Relaxed structures from a DFT study of Ge on Ga's site next to Zn on Ga's site in GaN (P63mc)

They can include metastable forms and reference structures, such as a clean host or a free molecule. Learned potentials proposed many of the starting structures, and made any amorphous part.

A periodic cell (Ga76GeN78Zn), relaxed in HSE06:
156
Lattice="11.1469 -2.7582 5.178 -1.5924 -8.2745 10.356 6.3697 -5.5163 -10.356" pbc="T T T"
N 7.959 -6.434 -8.406
Ga 6.371 -7.361 -7.763
N 6.373 -7.356 -5.816
N 9.558 -7.352 -5.82
N 12.752 -7.356 -5.815
N 4.783 -4.593 -5.83
Ga 6.371 -9.194 -5.17
Ga 4.781 -6.436 -5.181
Ga 7.964 -6.434 -5.182
Ga 11.149 -6.435 -5.179
N 6.366 -9.195 -3.22
N 9.557 -9.19 -3.235
N 12.74 -9.194 -3.226
N 15.926 -9.196 -3.226
N 4.774 -6.431 -3.237
N 7.966 -6.433 -3.237
N 11.149 -6.435 -3.227
N 3.185 -3.676 -3.228
N 6.369 -3.681 -3.223
Ga 4.778 -10.119 -2.595
Ga 7.967 -10.111 -2.576
Ga 11.143 -10.11 -2.586
Ga 14.327 -10.117 -2.587
Ga 9.551 -7.356 -2.59
Ga 12.735 -7.357 -2.588
Ga 15.91 -7.363 -2.594
Ga 6.37 -7.348 -2.576
Ga 4.776 -4.599 -2.586
Ga 7.962 -4.602 -2.584
N 8.023 -10.146 -0.662
N 6.364 -7.289 -0.662
N 6.307 -12.839 -0.618
N 4.711 -10.215 -0.642
N 11.162 -10.112 -0.636
N 14.337 -10.113 -0.638
N 3.193 -7.369 -0.638
N 9.556 -7.353 -0.638
N 12.743 -7.354 -0.637
N 4.765 -4.581 -0.636
N 7.969 -4.587 -0.633
N 11.148 -4.596 -0.633
N 3.173 -1.823 -0.637
Ga 14.331 -11.952 -0.002
Ge 4.767 -11.942 -0.012
Ga 7.976 -11.922 0.001
Ga 11.141 -11.95 -0.006
Zn 6.389 -9.183 0.011
Ga 9.549 -9.2 -0.007
Ga 12.744 -9.195 0
Ga 4.791 -6.436 -0.005
Ga 7.948 -6.442 -0.008
Ga 11.143 -6.439 -0.003
Ga 14.333 -6.435 -0.003
Ga 3.18 -3.672 -0.001
Ga 6.369 -3.682 -0.005
Ga 1.583 -0.929 0.005
N 4.773 -11.954 1.878
N 11.145 -11.953 1.949
N 9.556 -14.712 1.953
N 7.961 -11.952 1.951
N 14.333 -11.954 1.953
N 3.181 -9.197 1.952
N 6.369 -9.194 2.029
N 9.557 -9.195 1.953
N 12.742 -9.195 1.954
N 1.593 -6.437 1.95
N 4.776 -6.433 1.953
N 7.962 -6.434 1.953
N 11.147 -6.436 1.952
N 3.181 -3.675 1.952
N 6.369 -3.677 1.952
N 9.555 -3.674 1.96
Ga 6.385 -12.874 2.581
Ga 9.555 -12.87 2.587
Ga 12.737 -12.867 2.587
Ga 4.788 -10.086 2.587
Ga 7.954 -10.102 2.591
Ga 11.145 -10.111 2.585
Ga 14.337 -10.112 2.586
Ga 3.189 -7.352 2.586
Ga 6.369 -7.364 2.588
Ga 9.55 -7.358 2.583
Ga 12.74 -7.357 2.585
Ga 1.593 -4.599 2.588
Ga 4.776 -4.599 2.585
Ga 7.959 -4.602 2.583
Ga 11.146 -4.602 2.585
Ga 3.188 -1.84 2.588
Ga 6.37 -1.842 2.585
N 6.362 -12.866 4.525
N 9.55 -12.873 4.54
N 12.725 -12.871 4.541
N 1.59 -10.112 4.543
N 4.769 -10.124 4.541
N 11.15 -10.112 4.541
N 3.186 -7.356 4.541
N 9.554 -7.354 4.541
N 12.741 -7.358 4.54
N 1.592 -4.597 4.541
N 4.778 -4.594 4.539
N 7.967 -4.588 4.541
N 11.147 -4.6 4.54
N 14.38 -15.616 4.563
N 7.97 -10.117 4.553
N 6.369 -7.344 4.553
Ga 12.729 -14.695 5.182
Ga 4.776 -11.952 5.185
Ga 7.96 -11.951 5.177
Ga 14.325 -11.96 5.18
Ga 11.137 -11.948 5.177
Ga 3.185 -9.194 5.178
Ga 6.37 -9.193 5.164
Ga 9.556 -9.194 5.178
Ga 12.747 -9.201 5.174
Ga 1.594 -6.436 5.175
Ga 4.777 -6.433 5.18
Ga 7.961 -6.436 5.178
Ga 11.147 -6.447 5.175
Ga 3.185 -3.676 5.176
Ga 6.368 -3.68 5.179
Ga 9.558 -3.7 5.184
N 12.74 -14.709 7.128
N 7.96 -11.955 7.13
N 11.144 -11.953 7.131
N 3.184 -9.195 7.131
N 6.367 -9.195 7.125
N 9.555 -9.193 7.133
N 1.587 -6.441 7.129
N 4.772 -6.434 7.134
N 7.962 -6.435 7.132
N 11.147 -6.436 7.128
Ga -0.005 -7.349 7.744
Ga 9.552 -12.872 7.768
Ga 12.736 -12.867 7.77
Ga 1.594 -10.113 7.764
Ga 4.778 -10.114 7.765
Ga 7.959 -10.114 7.76
Ga 11.148 -10.113 7.764
Ga 3.181 -7.355 7.768
Ga 6.366 -7.356 7.763
Ga 9.554 -7.354 7.766
N 4.777 -10.114 9.72
N 7.962 -10.11 9.717
N 11.149 -10.114 9.717
N 3.175 -7.368 9.721
N 6.367 -7.356 9.72
N 9.556 -7.352 9.719
Ga 9.555 -9.192 10.34
Ga 11.146 -11.951 10.355
Ga 7.962 -11.95 10.354
Ga 3.186 -9.197 10.356
Ga 6.369 -9.194 10.353
N 11.145 -11.948 12.316
N 6.374 -9.195 12.315
N 9.553 -9.197 12.295
Ga 7.968 -10.111 12.924

A periodic cell (Ga76GeN78Zn), relaxed in DD-r2SCAN (18.4% exact exchange):
156
Lattice="11.0986 -2.7462 5.1569 -1.5855 -8.2385 10.3138 6.342 -5.4924 -10.3138" pbc="T T T"
N 7.924 -6.405 -8.371
Ga 6.343 -7.329 -7.73
N 6.345 -7.324 -5.792
N 9.516 -7.32 -5.795
N 12.696 -7.324 -5.791
N 4.762 -4.573 -5.805
Ga 4.76 -6.408 -5.159
Ga 7.929 -6.406 -5.159
Ga 11.1 -6.407 -5.157
Ga 6.343 -9.154 -5.148
N 6.338 -9.155 -3.206
N 9.516 -9.15 -3.221
N 12.685 -9.154 -3.213
N 15.856 -9.156 -3.213
N 4.753 -6.403 -3.223
N 7.931 -6.405 -3.224
N 11.1 -6.407 -3.213
N 3.171 -3.659 -3.215
N 6.341 -3.664 -3.209
Ga 4.757 -10.074 -2.583
Ga 7.932 -10.066 -2.564
Ga 11.094 -10.066 -2.574
Ga 14.264 -10.072 -2.576
Ga 6.342 -7.316 -2.565
Ga 9.509 -7.323 -2.578
Ga 12.679 -7.325 -2.576
Ga 15.841 -7.331 -2.582
Ga 4.755 -4.579 -2.574
Ga 7.927 -4.581 -2.572
N 7.987 -10.102 -0.659
N 6.336 -7.257 -0.659
N 6.28 -12.783 -0.615
N 4.69 -10.17 -0.639
N 11.113 -10.067 -0.633
N 14.275 -10.068 -0.635
N 3.179 -7.336 -0.635
N 9.515 -7.321 -0.635
N 12.687 -7.322 -0.634
N 4.744 -4.561 -0.632
N 7.935 -4.567 -0.63
N 11.1 -4.575 -0.63
N 3.16 -1.815 -0.634
Ge 4.747 -11.889 -0.01
Ga 7.941 -11.87 0.002
Ga 11.092 -11.897 -0.005
Ga 14.268 -11.899 -0.001
Ga 9.507 -9.159 -0.006
Ga 12.688 -9.155 0.002
Zn 6.361 -9.142 0.012
Ga 4.77 -6.408 -0.004
Ga 7.914 -6.414 -0.006
Ga 11.094 -6.411 -0.001
Ga 14.27 -6.407 -0.001
Ga 3.166 -3.656 0
Ga 6.341 -3.666 -0.003
Ga 1.576 -0.924 0.006
N 9.514 -14.647 1.946
N 4.752 -11.902 1.873
N 7.926 -11.901 1.944
N 11.096 -11.901 1.942
N 14.27 -11.901 1.946
N 3.166 -9.157 1.945
N 9.515 -9.155 1.945
N 12.686 -9.155 1.946
N 1.586 -6.409 1.943
N 4.755 -6.405 1.946
N 7.928 -6.405 1.946
N 11.099 -6.408 1.945
N 3.167 -3.658 1.944
N 6.341 -3.661 1.944
N 6.341 -9.155 2.021
N 9.513 -3.657 1.952
Ga 6.356 -12.818 2.572
Ga 9.513 -12.814 2.577
Ga 12.682 -12.81 2.577
Ga 7.919 -10.058 2.581
Ga 11.096 -10.067 2.576
Ga 14.275 -10.068 2.577
Ga 4.767 -10.042 2.577
Ga 3.175 -7.32 2.576
Ga 6.341 -7.331 2.578
Ga 9.508 -7.326 2.573
Ga 12.684 -7.325 2.576
Ga 1.585 -4.578 2.579
Ga 4.755 -4.579 2.575
Ga 7.924 -4.581 2.573
Ga 11.097 -4.582 2.575
Ga 3.174 -1.832 2.578
Ga 6.342 -1.834 2.576
N 14.317 -15.548 4.545
N 6.334 -12.81 4.508
N 9.509 -12.817 4.522
N 12.67 -12.814 4.523
N 1.583 -10.068 4.525
N 4.748 -10.08 4.523
N 7.935 -10.073 4.535
N 11.101 -10.068 4.523
N 3.172 -7.324 4.523
N 6.341 -7.312 4.535
N 9.512 -7.322 4.523
N 12.685 -7.326 4.522
N 1.585 -4.576 4.523
N 4.757 -4.573 4.521
N 7.932 -4.568 4.523
N 11.098 -4.58 4.523
Ga 6.342 -9.153 5.144
Ga 12.673 -14.632 5.161
Ga 4.755 -11.9 5.165
Ga 7.925 -11.899 5.157
Ga 11.089 -11.896 5.157
Ga 14.263 -11.907 5.16
Ga 3.171 -9.154 5.158
Ga 9.514 -9.154 5.158
Ga 12.691 -9.16 5.154
Ga 1.587 -6.408 5.155
Ga 4.756 -6.405 5.16
Ga 7.926 -6.408 5.157
Ga 11.098 -6.418 5.155
Ga 3.171 -3.659 5.156
Ga 6.34 -3.663 5.158
Ga 9.516 -3.684 5.164
N 12.684 -14.645 7.099
N 7.925 -11.903 7.102
N 11.095 -11.901 7.102
N 3.17 -9.155 7.102
N 6.339 -9.154 7.097
N 9.513 -9.153 7.105
N 1.58 -6.413 7.1
N 4.751 -6.406 7.106
N 7.927 -6.407 7.103
N 11.098 -6.408 7.099
Ga 9.51 -12.816 7.737
Ga 12.681 -12.811 7.739
Ga 1.587 -10.069 7.733
Ga 4.757 -10.07 7.735
Ga 7.924 -10.069 7.73
Ga 11.099 -10.069 7.733
Ga -0.005 -7.316 7.713
Ga 3.168 -7.323 7.737
Ga 6.338 -7.324 7.732
Ga 9.512 -7.322 7.736
N 4.756 -10.07 9.682
N 7.927 -10.066 9.678
N 11.1 -10.069 9.679
N 3.161 -7.336 9.682
N 6.339 -7.324 9.681
N 9.514 -7.319 9.68
Ga 7.927 -11.898 10.313
Ga 11.097 -11.899 10.314
Ga 3.173 -9.157 10.315
Ga 6.341 -9.154 10.312
Ga 9.513 -9.152 10.299
N 9.512 -9.157 12.246
N 11.096 -11.896 12.266
N 6.346 -9.155 12.266
Ga 7.933 -10.067 12.872

A periodic cell (Ga76GeN78Zn), relaxed in r2SCAN:
156
Lattice="11.1433 -2.7573 5.1844 -1.5919 -8.2718 10.3687 6.3676 -5.5145 -10.3687" pbc="T T T"
N 7.956 -6.432 -8.416
Ga 6.368 -7.359 -7.771
N 6.371 -7.353 -5.824
N 12.747 -7.354 -5.823
N 9.555 -7.349 -5.827
N 4.781 -4.592 -5.837
Ga 6.369 -9.191 -5.174
Ga 9.552 -9.189 -5.184
Ga 4.779 -6.434 -5.186
Ga 7.961 -6.432 -5.186
Ga 11.145 -6.433 -5.183
N 6.364 -9.192 -3.224
N 9.554 -9.187 -3.239
N 12.736 -9.191 -3.231
N 15.92 -9.193 -3.23
N 4.772 -6.429 -3.241
N 7.963 -6.431 -3.241
N 11.145 -6.433 -3.231
N 3.183 -3.674 -3.233
N 6.367 -3.679 -3.228
Ga 4.776 -10.114 -2.596
Ga 7.964 -10.107 -2.576
Ga 11.138 -10.107 -2.587
Ga 14.322 -10.113 -2.588
Ga 9.548 -7.353 -2.591
Ga 12.73 -7.355 -2.589
Ga 15.904 -7.36 -2.595
Ga 6.367 -7.346 -2.577
Ga 4.774 -4.597 -2.587
Ga 7.959 -4.6 -2.585
N 8.016 -10.14 -0.662
N 6.362 -7.291 -0.662
N 6.308 -12.835 -0.621
N 4.714 -10.205 -0.643
N 11.158 -10.108 -0.637
N 14.332 -10.109 -0.639
N 3.192 -7.365 -0.639
N 9.553 -7.351 -0.64
N 12.738 -7.351 -0.638
N 4.763 -4.58 -0.637
N 7.966 -4.586 -0.635
N 11.144 -4.594 -0.635
N 3.172 -1.823 -0.638
Ge 4.766 -11.936 -0.01
Ga 7.973 -11.917 0.003
Ga 11.137 -11.945 -0.004
Ga 14.326 -11.948 0
Zn 6.387 -9.179 0.014
Ga 9.545 -9.196 -0.005
Ga 12.739 -9.192 0.003
Ga 4.79 -6.434 -0.003
Ga 7.945 -6.441 -0.006
Ga 11.139 -6.437 -0.001
Ga 14.327 -6.432 -0.001
Ga 3.179 -3.671 0.001
Ga 6.367 -3.681 -0.003
Ga 1.582 -0.929 0.007
N 4.771 -11.949 1.884
N 9.553 -14.707 1.955
N 7.959 -11.948 1.953
N 11.141 -11.949 1.951
N 14.328 -11.949 1.955
N 3.179 -9.193 1.955
N 6.367 -9.191 2.026
N 9.553 -9.192 1.955
N 12.737 -9.192 1.956
N 1.593 -6.434 1.952
N 4.774 -6.431 1.955
N 7.959 -6.432 1.955
N 11.143 -6.434 1.954
N 3.18 -3.673 1.954
N 6.366 -3.676 1.953
N 9.551 -3.673 1.961
Ga 6.383 -12.869 2.587
Ga 9.551 -12.866 2.592
Ga 12.733 -12.862 2.592
Ga 4.787 -10.081 2.592
Ga 7.951 -10.098 2.596
Ga 11.141 -10.107 2.591
Ga 14.332 -10.108 2.591
Ga 6.367 -7.361 2.593
Ga 9.546 -7.356 2.588
Ga 12.736 -7.354 2.591
Ga 3.188 -7.349 2.591
Ga 1.592 -4.597 2.593
Ga 4.774 -4.598 2.59
Ga 7.956 -4.6 2.588
Ga 11.142 -4.6 2.59
Ga 3.187 -1.839 2.593
Ga 6.368 -1.841 2.59
N 6.36 -12.862 4.531
N 9.547 -12.869 4.545
N 12.722 -12.865 4.546
N 1.59 -10.108 4.548
N 4.767 -10.12 4.546
N 11.145 -10.109 4.547
N 3.185 -7.353 4.546
N 9.55 -7.352 4.546
N 12.737 -7.356 4.545
N 1.592 -4.595 4.546
N 4.776 -4.592 4.544
N 7.964 -4.587 4.546
N 11.143 -4.599 4.546
N 14.372 -15.612 4.567
N 7.967 -10.113 4.558
N 6.367 -7.342 4.558
Ga 12.724 -14.69 5.19
Ga 14.321 -11.954 5.189
Ga 4.774 -11.948 5.193
Ga 7.957 -11.947 5.186
Ga 11.133 -11.944 5.185
Ga 3.183 -9.191 5.186
Ga 6.368 -9.19 5.173
Ga 9.552 -9.191 5.187
Ga 12.742 -9.197 5.182
Ga 1.593 -6.433 5.184
Ga 4.775 -6.43 5.188
Ga 7.958 -6.434 5.186
Ga 11.143 -6.444 5.184
Ga 6.365 -3.678 5.187
Ga 9.554 -3.699 5.193
N 12.735 -14.704 7.137
N 7.957 -11.951 7.138
N 11.14 -11.949 7.139
N 3.183 -9.192 7.139
N 6.364 -9.191 7.134
N 9.552 -9.19 7.142
N 1.587 -6.438 7.137
N 4.771 -6.432 7.143
N 7.959 -6.433 7.14
N 11.143 -6.434 7.137
Ga 9.548 -12.867 7.779
Ga 12.732 -12.862 7.781
Ga 1.593 -10.11 7.775
Ga 4.776 -10.111 7.777
Ga 7.956 -10.11 7.772
Ga 11.144 -10.109 7.775
Ga 3.18 -7.353 7.779
Ga 6.364 -7.354 7.775
Ga 9.551 -7.352 7.778
Ga -0.005 -7.346 7.754
N 4.775 -10.11 9.732
N 7.959 -10.107 9.729
N 11.145 -10.11 9.729
N 3.174 -7.365 9.732
N 6.365 -7.353 9.731
N 9.552 -7.349 9.73
Ga 7.959 -11.946 10.368
Ga 11.141 -11.947 10.369
Ga 3.185 -9.194 10.371
Ga 6.366 -9.191 10.367
Ga 9.552 -9.189 10.355
N 11.141 -11.945 12.33
N 6.371 -9.192 12.33
N 9.55 -9.194 12.31
Ga 7.965 -10.107 12.941
